formula & space group & system & functional & remark & result \\
\hline
AuPdSrAs2(100) & P4/nmm & thickness t = 6.7 Å & PET-MAD-S 1.6 (machine-learned potential) & - & surface energy σ 0.68 J/m² \\
CoFeTi2Sb2 & R3m & neutral Sb antisite on the Co site (SbCo), supercell size: 24 atoms & PBEsol & - & near-Fermi-level density of states (DOS, window half-width ≈ 0.4 eV) 0.374 states/eV per atom; net spin magnetisation per cell 0.000 μ_B; maximum spin magnetic moment on a single atom 0.000 μ_B \\
GaRuSc & P-62m & neutral Ga antisite on the Sc site (GaSc), 27-atom simulation cell, with respect to the elemental phases & HSE06 & doubtful: it includes the strain energy of another functional's geometry & formation energy 1.76 eV \\
Ca6PdBi2 & P-62m & - & PBEsol & - & lowest zone-centre optic mode frequency (negative when imaginary) 52.81 cm-1 \\